First-principles data

At the HSE06 ΔSCF on r2SCAN+rVV10 geometries level, a surface In atom (bonded to 3 O, and to O of the adsorbate; 1.5 Å below the adsorbate-free surface's top heavy atom) beside reacted H2O (split into OH (on Ga and In) and H (on O)) on pristine surface of amorphous InGaZnO4 (adsorbate coverage of 0.86 per nm²) (remark: its lab check passed, but had no case like this; one small patch, and a learned potential made the glass; other products may be lower) shows a core-level In 3d5/2 binding-energy shift (relative to the substrate's own line) of 0.83 eV.